DFT results

At the r²SCAN with HSE06 band edges level, P-site I (I_P) in zinc-blende GaP (remark: a further charge may be stable) shows a most positive stable charge of 2 e and a lowest thermodynamically stable charge state of 0.00 e.